Q: What does r²SCAN give for a neutral calcium vacancy in Ca₂PdAl₃ [R-3m, no. 166] (24 atoms per supercell)?
A: The mean outward shift of the defect site's first shell of neighbours is -0.003 Å and the largest shift of a host atom is 0.230 Å.

Task: estimate the PBEsol result for hexagonal Ti₃Sn(10-11) surface (film thickness 10.3 Å).
Answer: density of states within about 0.2 eV of the Fermi level 1.353 states/eV per atom